{"compound": "tetragonal HK2RbTe", "space_group": "P4/mmm", "method": "DFT (PBEsol)", "directionally averaged hole effective mass (harmonic mean) [m0]": 0.799, "GH [GPa]": 11.81, "E_VRH [GPa]": 28.48, "elastic stiffness coefficient c11 [GPa]": 34.14, "elastic stiffness coefficient c12 [GPa]": 9.66}
{"compound": "tetragonal Ga2InNaS4", "space_group": "I4/m", "method": "hybrid DFT (HSE06)", "directionally averaged hole effective mass (harmonic mean) [m0]": 1.679, "GH [GPa]": 9.51, "E_VRH [GPa]": 25.87, "highest Γ-point phonon frequency of the simulation cell [cm⁻¹]": 384.8, "ν (Hill average)": 0.360}
{"compound": "trigonal BrH2K3", "space_group": "P-3m1", "method": "DFT (r2SCAN)", "remark": "doubtful", "directionally averaged hole effective mass (harmonic mean) [m0]": 4.628}
{"compound": "trigonal Ag3As6C6Co", "space_group": "P-31m", "method": "DFT (PBEsol)", "directionally averaged hole effective mass (harmonic mean) [m0]": 1.097}
{"compound": "SnGe3Si6", "space_group": "R3m", "method": "DFT (r2SCAN)", "remark": "doubtful: the gap is so narrow that the bands may be inverted", "directionally averaged hole effective mass (harmonic mean) [m0]": 0.182}
{"compound": "rhombohedral Cs2HgP2Rb2", "space_group": "R-3m", "method": "DFT (r2SCAN)", "directionally averaged hole effective mass (harmonic mean) [m0]": 2.263}
{"compound": "orthorhombic Al2Ga2InN5", "space_group": "Imm2", "method": "MGGAC", "remark": "doubtful", "directionally averaged hole effective mass (harmonic mean) [m0]": 0.637}
{"compound": "tetragonal O2SSrZr", "space_group": "P4mm", "method": "TASK", "directionally averaged hole effective mass (harmonic mean) [m0]": 1.108}
{"compound": "monoclinic Cd2P3SbSn2", "space_group": "C2", "method": "DFT (r2SCAN)", "directionally averaged hole effective mass (harmonic mean) [m0]": 0.107, "highest Γ-point phonon frequency of the simulation cell [cm⁻¹]": 327.9}
{"compound": "SrNb2Se6", "space_group": "C2/m", "method": "DFT (PBEsol)", "directionally averaged hole effective mass (harmonic mean) [m0]": 0.289, "GH [GPa]": 11.01, "E_VRH [GPa]": 29.57, "ν (Hill average)": 0.343, "longitudinal wave speed cL in a polycrystal [km/s]": 3.082}
{"compound": "monoclinic CsS2Sc", "space_group": "C2/c", "method": "DFT (PBEsol)", "directionally averaged hole effective mass (harmonic mean) [m0]": 1.451}
{"compound": "orthorhombic AgAs4Li3Sr4", "space_group": "Imm2", "method": "DFT (PBEsol)", "directionally averaged hole effective mass (harmonic mean) [m0]": 0.217, "GH [GPa]": 35.44, "E_VRH [GPa]": 84.61, "highest Γ-point phonon frequency of the simulation cell [cm⁻¹]": 414.2, "ν (Hill average)": 0.194, "longitudinal wave speed cL in a polycrystal [km/s]": 4.490}
{"compound": "rhombohedral RhS6Sc3", "space_group": "R-3", "method": "DFT (LDA)", "remark": "doubtful", "directionally averaged hole effective mass (harmonic mean) [m0]": 0.426}
{"compound": "Sn2Bi2Te2S3", "space_group": "Cm", "method": "HISS", "directionally averaged hole effective mass (harmonic mean) [m0]": 0.223}
{"compound": "triclinic ordered InSe2.5S0.5", "space_group": "P1", "method": "rVV10", "remark": "doubtful", "directionally averaged hole effective mass (harmonic mean) [m0]": 0.863}
{"compound": "monoclinic ClHg3I2P", "space_group": "Pm", "method": "DFT (r2SCAN)", "directionally averaged hole effective mass (harmonic mean) [m0]": 0.254}